At the HSE06 level, Ag on Zn's site next to Ga on Zn's site in wurtzite ZnO (P63mc) (charge +1, spin 1/2, about C1 symmetry, nucleus: Ag with 4 O at 2.08 to 2.43 Å, part of the defect and with the most spin) (remark: transition-metal guests' couplings missed their lab check; the orbital term is left out, and may be large) shows an isotropic ¹⁰⁷Ag hyperfine coupling a of 81.3 MHz and an axial ¹⁰⁷Ag hyperfine coupling b (A∥ = a + 2b) of 28.1 MHz.